First-principles data

Crystal, Space group, System, Theory, Remark, Electron effective mass m* [m_0], measured
AlBN2, "P3m1, No. 156", "-2.25% uniaxial strain along [1-100], other dimensions held", r2SCAN meta-GGA, -, 0.49, -
NaTaN2, "R-3m, No. 166", -, GLLB-SC, -, 0.71, -
GaAlP2, P-4m2, -, GGA-PBEsol, doubtful, 0.40, -
calcium carbide, "I4/mmm, No. 139", at 10 GPa, GGA-PBEsol, -, 0.38, -
zinc blende boron phosphide, "F-43m, No. 216", -, GGA-PBE, -, 0.31, "electron mass 0.67 m_e (zincblende, 300 K)"
magnesium oxide, -, +3% shear strain between [001] and [110], r2SCAN meta-GGA, -, 0.37, -
sodium telluride, "Fm-3m, No. 225", -, GGA-PBEsol, -, 0.21, -
BN, F-43m, "+1% biaxial strain in the (111) plane, other dimensions held", r2SCAN meta-GGA, -, 0.38, -
ordered In0.5Al0.5N, "R3m, No. 160", +1.6% biaxial strain in the (0001) plane, GGA-PBEsol, -, 0.12, -
KMgBi, "P4/nmm, No. 129", -, GGA-PBE, -, 0.06, -
dolomite CaMgC2O6, R-3, at 6 GPa, GGA-PBEsol, -, 2.03, -
zinc oxide, -, -, r2SCAN meta-GGA, -, 0.19, "electron mass 0.28 m_e (hexagonal (C6v), single crystal)"
hexagonal Na3Sb, P63/mmc, "+2% biaxial strain in the (0001) plane, other dimensions held", DFT-LDA, -, 0.06, -
lithium fluoride, -, "+1% biaxial strain in the (111) plane, other dimensions held", revPBE, -, 0.88, -
cubic barium fluoride, -, -, GGA-PBEsol, -, 0.48, -
Rb4BrF3, "Pm-3m, No. 221", -, GGA-PBE, -, 0.48, -